DFT results

According to r2SCAN+rVV10, orthorhombic HfMo2O8 has a shear modulus of 27 GPa and a Young's modulus of 72 GPa.
At the r2SCAN+rVV10 level, the (0 0 1) face of CsHfO2F in P4/mmm shows a surface energy of 0.73 J/m².